DFT results

Formula & Space group & Method & Result \\
\hline
Cs2Pt & P63/mmc & r²SCAN & calculated E$_g$^dir 2.08 eV; calculated E$_g$ (with SOC) 1.58 eV \\
AgOCN & P21/m & GW (G0W0@r2SCAN) & calculated E$_g$^dir 5.38 eV; quasiparticle residue at the top of the valence band 0.79; renormalisation factor Z at the conduction-band minimum 0.82; calculated E$_g$ (with SOC) 5.19 eV; calculated smallest direct gap including spin–orbit coupling (SOC) 5.37 eV \\
Ac2SnCl2 & P-3m1 & HSE06 & calculated E$_g$^dir 1.14 eV; calculated E$_g$ (with SOC) 0.79 eV; calculated smallest direct gap including spin–orbit coupling (SOC) 1.08 eV \\
Mn$_2$N$_8$NiSr$_8$ & #12 & HSE06 & calculated E$_g$^dir 0.86 eV \\